First-principles data

Crystal & Space group & System & Theory & Remark & Result \\
\hline
HfZrO4 & Pc & Mg on Hf's site next to interstitial H, net spin 1 μB at charge -2 and 0 μB at charge -3 & DD-r²SCAN & one charge is never the lowest (negative U); a lower electronic state was found; the pair isn't bound at some charges; one vibration describes it poorly; the carrier changes its orbital on the way; from an extrapolated curve; such barriers missed their lab check, and real ones can be far lower & classical barrier to electron trapping by the defect in charge state -2, from configuration-coordinate curves 0.15 eV \\
Si & - & (Te_Si + C_i) complex, μ_tot(q = +2) = 0 μB, μ_tot(q = +1) = 1 μB & DD-r²SCAN & the carrier changes its orbital on the way; such barriers missed their lab check, and real ones can be far lower & classical barrier for hole capture at charge state +1 (configuration-coordinate diagram) 0.27 eV; Marcus barrier for hole capture in charge state +1 0.02 eV \\